Computed values

| crystal | theory | mass per unit volume [g/cm^3] | mean NN distance [Å] | a-axis length [Å] | Pt-site bond length averaged over the 12 nearest neighbours [Å] | measured |
|---|---|---|---|---|---|---|
| L12 GaPt3 | PBEsol | 18.49 | 2.750 | 3.889 | 2.750 | a = 3.893 Å (L1_2) |